First-principles data

Task: estimate the DFT (r2SCAN) result for a self-trapped hole in Lu2O2(O2) (C2/m).
Answer: trapping energy 0.62 eV, level above valence band 1.74 eV, distortion energy 1.12 eV and hopping barrier 0.23 eV